Q: What does r²SCAN ΔSCF on r²SCAN+rVV10 geometries give for an O atom (in C10H14IrO4; bonded to C and Ir, and to Hf of the surface) of the adsorbed product of the step O-H* + Ir(acac)3 → O-Ir(acac)2* + Hacac on hydroxylated monoclinic HfO2(-111), with 2.3 terminal OH and 2.3 bridging OH per nm² (coverage 0.76 per nm²) (remark: its lab check passed, but had no case like this; the product may have lower forms)?
A: The O 1s binding energy (referenced to the vacuum level of the adsorbate-free surface, calibrated to one measured line) is 537.71 eV, the binding energy offset of the oxygen 1s photoemission peak from the substrate's own peak is 2.51 eV, the initial-state component of the O 1s binding energy shift with respect to the substrate line is 2.11 eV and the O 1s final-state shift vs. the substrate line is 0.40 eV.